DFT results

## ordered K0.75Na0.25HS [P1, no. 1]
r2SCAN results
remark: doubtful: it includes the strain energy of another functional's geometry
enthalpy of mixing ΔH_mix from the Pmc21 end members KHS and NaHS: 5.292 meV/atom